{"compound": "(010) monoclinic Cd2CaC3N6 surface", "space_group": "C2/m", "system": "16.0-Å-thick slab", "method": "SCAN", "remark": "doubtful: it includes the strain energy of another functional's geometry", "surface energy [J/m²]": 0.56}